MnFeCo in I4mm / r2SCAN / calculated density: 7.69 g/cm3 / E<sub>hull</sub> (compound itself excluded from the hull): 128 meV/atom / crystal binding energy relative to isolated atoms: 4.27 eV per atom / density of states at the Fermi energy: 0.62 per eV per atom
rhombohedral Co<sub>11</sub>Ni<sub>2</sub>Ga<sub>3</sub> in R-3m, rhombohedral, double counting: fixed, bands: pbesol, kelvin: 600 / PBEsol+DMFT at 600 K with a fixed double counting / magnetic-ion contribution to the states at the poorer edge of the DMFT gap (0 if there is no gap or a wide band sets it): 0.00 % / site-averaged persistent magnetic moment μ_Co in DMFT: 1.09 μ_B
tetragonal BaMn<sub>2</sub>Cu<sub>3</sub>GeAs<sub>2</sub> in P4mm, tetragonal / r2SCAN / net magnetization: 0.00 μB per atom
Sb4S3 in R-3m, (11-26) surface / r²SCAN+rVV10 (remark: perhaps lowered by a distortion) / γ<sub>surf</sub>: 0.46 J m⁻²
NaCaCoF6 in P-31c / r²SCAN+U (remark: the magnetic order is undecided) / maximum on-site magnetic moment: 3.16 μ_B / net magnetization: 0.00 T / lowest energy among non-FM spin configurations, referenced to FM: -0.5 meV per magnetic atom
tetragonal PmP<sub>2</sub>O<sub>6</sub>Br in I4/mmm, tetragonal / r²SCAN+rVV10 (remark: 4f levels left out) / calculated minimum vertical gap between the valence and conduction bands: 4.73 eV
cubic K<sub>16</sub>LiV<sub>8</sub>Mn<sub>7</sub>H<sub>48</sub> in Fm-3m, cubic / r²SCAN+rVV10 / maximum on-site magnetic moment: 3.68 μ_B / net magnetization: 0.56 T / magnitude of the spin polarization at the Fermi level: 100 % / lowest energy among non-FM spin configurations, referenced to FM: -33 meV per magnetic atom
Mn6PtSi in P-6m2, (20-21) surface / r2SCAN / γ<sub>surf</sub>: 1.55 J m⁻²
Zn4O2NF in Pc / HSE06 / calculated bandgap energy: 2.23 eV
cubic HfTi<sub>7</sub> in Im-3m, cubic / r2SCAN / maximum on-site magnetic moment: 1.06 μ_B / net magnetization: 0.00 T / magnitude of the spin polarization at the Fermi level: 0.00 % / lowest energy among non-FM spin configurations, referenced to FM: -28 meV per magnetic atom
hexagonal Ti<sub>2</sub>Cu<sub>3</sub>Al (10-12) in P6<sub>3</sub>/mmc, hexagonal / r2SCAN / γ<sub>surf</sub>: 2.03 J m⁻²
trigonal CoMnSc<sub>2</sub>O<sub>6</sub> in P31m, trigonal / r²SCAN+U / energy gain of the lowest magnetic state found (collinear or noncollinear) over the trial's own order: 4.7 meV per magnetic atom / stabilisation energy of non-collinear magnetic order at fixed crystal structure: 5.0 meV per magnetic atom / angle between the closest noncollinear magnetic moments: 120 ° / stabilisation energy of non-collinear magnetic order with respect to the lowest-energy collinear order: 4.7 meV per magnetic atom / noncoplanar energy gain ΔE vs. the lowest collinear or coplanar spin arrangement: 0.0 meV per magnetic atom / stabilisation of the most favourable collinear or non-collinear magnetic structure with respect to FM: 31 meV per magnetic atom
monoclinic Mn<sub>2</sub>O<sub>3</sub> in C2/c, monoclinic / r²SCAN+U / calculated bandgap energy: 1.55 eV [measured: Mn2O3 (ζ, perovskite, P-1): band gap = 0.45 eV (direct)]
LiCr2Re2F15 in P6322 / r²SCAN+U / formation energy per atom: -2.69 eV per atom
hexagonal Sc<sub>2</sub>SnO<sub>5</sub> in P6<sub>3</sub>/mmc, hexagonal / r²SCAN+rVV10 / calculated density: 4.27 g/cm3 / E<sub>hull</sub> (compound itself excluded from the hull): 283 meV/atom / crystal binding energy relative to isolated atoms: 6.16 eV per atom
orthorhombic Mn<sub>5</sub>FeAl<sub>3</sub>B<sub>6</sub> in Amm2, orthorhombic / r2SCAN / calculated density: 5.59 g/cm3 / E<sub>hull</sub> (compound itself excluded from the hull): -1 meV/atom / crystal binding energy relative to isolated atoms: 4.97 eV per atom / density of states at the Fermi energy: 0.30 per eV per atom